Calculated properties

tetragonal CaPdRhGe₂ in I4̄m2 was studied in LAK, where its density of states within about 0.2 eV of the Fermi level equals 0.542 states/eV per atom.
Within LAK, trigonal Al₃N₂P in P31m is found to have a volume of 13.4 Å³/atom.
Within DFT-PBEsol, rhombohedral CdIn₂SnO₆ in R3 (ε_[11̄00] = -1.5%, uniaxial) is found to have a lowest optical phonon at the zone centre (negative if imaginary) of 101.5 cm⁻¹.
rhombohedral Al₇P₂As₃Sb₂ in R3m (biaxially strained by -1.5% in the (101̄0) plane) was studied in DFT-r2SCAN, where its energy relative to the unstrained cell equals 5.103 meV/atom and its mean in-plane stress, positive in tension equals -2.312 GPa.
Within rVV10, rhombohedral HfSnPtSe₆ in R3 is found to have a volume of 25.5 Å³/atom.
tetragonal ZrIn₂Si in I4/mmm was studied in PET-OMat-S (machine-learned potential), where its volume equals 20.7 Å³/atom.
SrCaO2 in P4/mmm was studied in MN12-SX, where its calculated band gap equals 4.91 eV.
Ba2Ca2SbTe2Cl in I4/mmm was studied in r2SCAN+D4, where its hole mass (harmonic mean over directions) equals 0.378 m_e.
tetragonal ordered Si₀.₁Ge₀.₉ in I4̄m2 was studied in DFT-PBEsol, where its volume equals 22.5 Å³/atom.
Ge5S2Se3 in R-3m was studied in DFT-PBEsol, where its volume equals 20.5 Å³/atom.
Ag2CuTaTe4 in P-42m (at 6 GPa) was studied in DFT-PBEsol, where its lowest optical phonon at the zone centre (negative if imaginary) equals 31.76 cm⁻¹.
Cd2Mg3ZnS6 in Cm was studied in SevenNet-0 (machine-learned potential), where its shear modulus (Hill average) equals 20.13 GPa, its Young's modulus (Hill average) equals 53.78 GPa, its highest zone-centre vibration of the computed cell equals 331.4 cm⁻¹, its Poisson's ratio (Hill average) equals 0.336, its longitudinal speed of sound in a polycrystal equals 5.004 km/s and its transverse speed of sound in a polycrystal equals 2.487 km/s.